Computed values

HSE06 (relaxed in HSE06) run on interstitial oxygen in amorphous Ga₂O₃, avg. over sites (remark: a learned potential made the glass; not checked against measurements, and a related check on crystals missed; the RPA puts such levels lower in energy) finished: transition level below conduction band (0/-2) = 1.66 eV